monoclinic Si2NCl5(010) surface [P2_1/c, #14], Cl-terminated, with Cl and Cl beneath, from the bulk band edges by r2SCAN+rVV10 → VBM depth below vacuum 7.72 eV
Ba2CaMgAl2F14 [C2/c], (001) surface, ending in half a plane of Ca over F, from the bulk band edges by r2SCAN meta-GGA → VBM depth below vacuum 8.12 eV
monoclinic ZrO2 [P2_1/c, #14], Si–C defect pair (Si_Zr–C_O) by r2SCAN meta-GGA (remark: the host may rearrange around C_O–Si_Zr(+6); C_O–Si_Zr(+6) may not be converged; C_O(+6) may not be converged) → binding energy Eb ((C_O-Si_Zr)⁶⁺ from C_O⁶⁺ + Si_Zr⁰, positive = bound) 1.91 eV
wurtzite AlN [P63mc], Ga on Al's site next to Zr on Al's site by HSE06 hybrid DFT → binding energy Eb (Fermi energy at the valence band edge, positive = bound) 0.02 eV, binding energy Eb (Fermi energy at mid-gap, positive = bound) 0.02 eV, binding energy Eb (Fermi energy at the conduction band edge, positive = bound) -0.04 eV, binding energy Eb (neutral defects, positive = bound) -0.01 eV
trigonal Ba3ZrSn2O9(10-10) surface [P-3m1, #164], terminated by half a plane of O, with BaSnO, 2 O and BaZrO beneath by r2SCAN meta-GGA → computed electronic band gap of the surface 3.52 eV
trigonal Ba3Hf2TiO9(10-10) surface [P-3m1, #164], terminated by half a plane of O, with BaHfO, 2 O and BaHfO beneath, from the bulk band edges by HSE06 hybrid DFT → conduction band minimum below the vacuum level 2.97 eV
hexagonal Sm2Zn6Ge3(11-21) surface [P-62m, #189], terminated by 4 Zn, with Zn beneath by r2SCAN meta-GGA → electron work function 3.91 eV
hexagonal WMoSe2S2 [P-6m2, #187], S-on-Se antisite defect, growth conditions most conducive to defect formation by r2SCAN+rVV10 with HSE06 band edges → defect formation energy at the valence band maximum (q = 0) -0.08 eV